First-principles data

Calculations on a (02-1)-oriented Be8(SeO5)(SeO4)7 surface (P1) with r2SCAN meta-GGA yield an E_surf of 0.49 J/m2.
With the study of a defect in DD-RSH-CAM (with r2SCAN's lattice and size correction), we obtain for Va_N in chalcopyrite beryllium silicon nitride an anion-vacancy donor transition level below EC calculated with DD-RSH-CAM of 0.60 eV, an acceptor charge transition level (CTL) of the defect above EV in DD-RSH-CAM of 5.65 eV and a distance of the deepest charge transition level from the closer band edge, calculated with DD-RSH-CAM of 1.49 eV.